Simulation summary

Q: What does optB88-vdW give for orthorhombic Al<sub>2</sub>B<sub>3</sub>N<sub>4</sub>P (Imm2)?
A: The calculated bandgap is 1.19 eV.

Q: What does DFT-PBEsol give for orthorhombic Cd<sub>6</sub>Ni<sub>3</sub>RhCo<sub>2</sub> (Immm) (in the Co<sub>2</sub>RhNi<sub>3</sub>Zn<sub>6</sub> lattice)?
A: The calculated bandgap is 0.00 eV.

Task: estimate the DFT-r2SCAN result for tetragonal InIr<sub>2</sub>Hf (P4/mmm).
Answer: calculated bandgap 0.00 eV

Task: estimate the DFT-HSE06 result for tetragonal AgScS<sub>2</sub> (P-42<sub>1</sub>m) (in the ScAgSe<sub>2</sub> lattice).
Answer: calculated bandgap 1.81 eV

Task: estimate the DFT-HSE06 result for FrAgCu2Se2 (C2/m) (-2% biaxial strain in the (010) plane).
Answer: calculated bandgap 2.70 eV

Q: What does RS-DDH give for CaGeBr4 (C2/m)?
A: The calculated bandgap is 4.07 eV.

Q: What does vdW-DF-C09 give for monoclinic TiZrS<sub>4</sub>Br<sub>4</sub> (C2)?
A: The calculated bandgap is 0.98 eV.

Task: estimate the DFT-PBEsol result for monoclinic PbB<sub>2</sub>Se<sub>2</sub>S<sub>2</sub> (C2).
Answer: calculated bandgap 2.05 eV

Task: estimate the DFT-HSE06 result for cubic Sn<sub>3</sub>Rh<sub>4</sub>Nb<sub>4</sub>Sb (P-43m) (in the Nb<sub>4</sub>Rh<sub>4</sub>Bi<sub>3</sub>Sb lattice).
Answer: calculated bandgap 0.00 eV

Q: What does optB88-vdW give for trigonal PtZrTiSe<sub>6</sub> (P312)?
A: The calculated bandgap is 0.33 eV.

Q: What does DD-RSH-CAM give for Cd2HgZnTe4 (P3m1)?
A: The calculated bandgap is 1.24 eV.

Task: estimate the DFT-HSE06 result for monoclinic ordered Cs<sub>2</sub>Se<sub>0.5</sub>S<sub>2.5</sub> (Cm) (in the Fr<sub>4</sub>SeS<sub>5</sub> lattice).
Answer: calculated bandgap 2.29 eV

Task: estimate the optPBE-vdW result for orthorhombic RuNO<sub>2</sub>F<sub>6</sub> (Cmmm) (under an applied pressure of 6 GPa).
Answer: calculated bandgap 0.96 eV

Q: What does evGW0@r²SCAN give for cubic ordered Al<sub>0.75</sub>In<sub>0.25</sub>N (P-43m)?
A: The calculated bandgap is 4.26 eV.

Task: estimate the GW (G0W0 from HSE06) result for orthorhombic NbFeO<sub>4</sub> (Pnc2) (remark: not the ground state).
Answer: calculated bandgap 3.93 eV
In the lab, NbFeO4 (phase not stated) shows a band gap of 2.05 eV (indirect, photoelectrolysis quantum efficiency).

Q: What does DFT-HSE06 give for cubic Ag<sub>3</sub>V (Pm-3m)?
A: The calculated bandgap is 0.00 eV.

Q: What does DFT-HSE06 give for MgZn3Se2Te2 (Cm)?
A: The calculated bandgap is 1.87 eV.

Q: What does DFT-r2SCAN give for rhombohedral AuHf<sub>2</sub>C (R3m) (in the Nb<sub>2</sub>AuC lattice)?
A: The calculated bandgap is 0.00 eV.

Task: estimate the evGW0@r²SCAN result for tetragonal GaIn<sub>2</sub>P<sub>2</sub>Sb (I-4m2) (under an applied pressure of 1 GPa).
Answer: calculated bandgap 0.94 eV

Q: What does DFT-r2SCAN give for monoclinic Hg<sub>3</sub>STe<sub>2</sub> (C2)?
A: The calculated bandgap is 1.04 eV.

Task: estimate the DFT (LDA) result for orthorhombic In<sub>2</sub>NP (Pmm2).
Answer: calculated bandgap 0.00 eV

Q: What does DFT-HSE06 give for Ca2TiO4 (I4/mmm) (on the lattice of Ca2SiO4)?
A: The calculated bandgap is 3.91 eV.

Task: estimate the DFT-HSE06 result for tetragonal SrCs<sub>2</sub>H<sub>4</sub> (I4/mmm) (in the Cs<sub>2</sub>CaH<sub>4</sub> lattice).
Answer: calculated bandgap 3.77 eV

Q: What does DFT (LDA) give for monoclinic Bi<sub>2</sub>OSe<sub>2</sub> (C2/m) (in the Bi<sub>2</sub>OS<sub>2</sub> lattice)?
A: The calculated bandgap is 0.58 eV.